Simulation summary

Ba4Ru2SO7 (space group C2/m) by mBEEF (remark: doubtful: it includes the strain energy of another functional's geometry) → formation energy -2.0 eV per atom
Cu-Ag compound Cu3Ag (space group P6_3/mmc) by MS-PBEl → formation energy 0.1 eV per atom
Mg-Au-Ga compound Mg2Au2Ga (space group Immm) by hybrid DFT (HSE06) (remark: doubtful: it includes the strain energy of another functional's geometry) → formation energy -0.4 eV per atom
Sn2SeO5 (space group P-421c) by DFT (r2SCAN) → formation energy -1.1 eV per atom